Experimentally, BaO (Fm-3m) has a band gap of 3.8 eV (cubic, 300 K). We ran GW (G0W0 from LDA) on rock-salt BaO [Fm-3m] and found that its theoretical band gap is 3.44 eV.

When Na2O [Pnma] (+3% uniaxial strain along [100]) is calculated with PBE+D3(BJ), the theoretical band gap is 1.74 eV.